Computed values

## a-InGaZnO (In:Ga:Zn = 2:3:1), free of defects
HSE06 ΔSCF on r2SCAN geometries results
remark: such values missed their lab check; a learned potential made the glass
Δ⟨BE(O 1s) − BE(In 3d)⟩ vs crystalline In₂O₃, max over 8 quenched samples: 0.28 eV
sample-to-sample variation (1σ) of the shift in the average O 1s minus In 3d binding-energy separation for 8 quenched samples: 0.09 eV
Δ⟨BE(O 1s) − BE(Zn 2p)⟩ vs crystalline ZnO, mean of 8 quenched samples: -0.23 eV
Δ⟨BE(O 1s) − BE(Zn 2p)⟩ vs crystalline ZnO, min over 8 quenched samples: -0.44 eV
Δ⟨BE(O 1s) − BE(Zn 2p)⟩ vs crystalline ZnO, max over 8 quenched samples: -0.06 eV
sample-to-sample variation (1σ) of the shift in the average O 1s minus Zn 2p binding-energy separation for 8 quenched samples: 0.13 eV

## a-InGaZnO (In:Ga:Zn = 1:2:1), defect-free quenched configuration #7
r2SCAN ΔSCF results
remark: such values missed their lab check; a learned potential made the glass
change in the mean O 1s − In 3d binding energy difference relative to crystalline In₂O₃: 0.29 eV
change in the site-averaged binding-energy spacing ΔEB(O 1s − Ga 2p) on going from crystalline β-Ga₂O₃ to the sample: -0.15 eV
change in the mean O 1s − Zn 2p binding energy difference relative to crystalline ZnO: -0.23 eV